Computed values

compound; symmetry; method; polycrystalline P-wave velocity V_P [km/s]; v_t (polycrystal) [km/s]; Θ_D (elastic) [K]; measured
ordered Ga0.2Al0.8As; P3m1; r2SCAN, from the elastic constants; 5.80; 3.35; 388; -
K4Cu3O2(BO3); P2_1/m; r2SCAN+U, from the elastic constants; 4.02; 2.02; 254; -
Cs28HgZn7P14; R-3; r2SCAN, from the elastic constants; 2.47; 1.31; 123; -
WMoTe2S2; Pmc2_1; r2SCAN+rVV10, from the elastic constants; 3.65; 2.23; 244; -
tetragonal rutile SnO2; -; r2SCAN, from the elastic constants; 7.01; 3.78; 534; longitudinal speed of sound = 7.02 km/s (rutile), transverse speed of sound = 3.84 km/s (rutile), Debye temperature = 563 K (rutile)
Mg4Zr13O30; P-1; r2SCAN, from the elastic constants; 7.05; 3.63; 527; -
Cs2K4Pd3C6; C222_1; r2SCAN, from the elastic constants; 3.92; 1.95; 188; -
ScOF; P2_1/m; r2SCAN, from the elastic constants; 7.62; 4.09; 595; -